First-principles data

With LDA, we obtain for LaY (P$\bar{6}$m2) (at 8 GPa) a computed electronic band gap of 0.00 eV. Experimentally, LaY (phase not stated) at ambient pressure has a band gap of 0 eV (a metal, no gap). With PET-OMAD-S (machine-learned potential), we obtain for SrSnHf$_2$O$_6$ (P4/mmm) (at 2 GPa) a V/N of 13.6 A^3/atom. Calculations on Sr$_2$GaSbO$_6$ (Fm$\bar{3}$m) (+2% biaxial strain in the (110) plane) with PBEsol yield a V/N of 12.6 A^3/atom. With r²SCAN, we obtain for niobium diantimonide (NbSb$_2$) (C2/m) (-0.8% biaxial strain in the (010) plane) an average DOS within approximately ±0.2 eV of the Fermi level of 0.133 states/eV per atom, a total energy per atom referenced to zero strain of 2.211 meV atom⁻¹ and a mean in-plane normal stress in the tension-positive convention of -1.816 GPa. Calculations on MoWRu$_4$Co$_2$ (P$\bar{6}$m2) (+2% biaxial strain in the (0001) plane) with PBE yield a V/N of 14.1 A^3/atom. Calculations on SnReSe$_4$ (P2/m) with revTPSS yield an average DOS within approximately ±0.2 eV of the Fermi level of 0.535 states/eV per atom, a near-E$_F$ spin polarization of 22.47 % and a maximum local spin moment of 1.003 μ_B. Calculations on silica (SiO$_2$) (Ima2) (+1% biaxial strain in the (001) plane) with revPBE+D3 (remark: doubtful: it relaxed to a cell whose proportions differ from the given one's by over 8%) yield a CBM effective mass of 1.20 m0. Experiment gives SiO2 (amorphous) an electron mass of 0.5 m_e (film, tunnelling effective mass, thermally grown thin oxide, Fowler-Nordheim tunnelling). With PBE0@PBE, we obtain for MgCdZn$_2$O$_4$ (Pm) a computed electronic band gap of 3.09 eV.